{"formula": "NbIn", "sg": "No. 139", "xc": "r²SCAN", "In quadrupolar coupling constant CQ (absolute value) [MHz]": 277, "highest nuclear quadrupole resonance frequency of indium [MHz]": 43.9}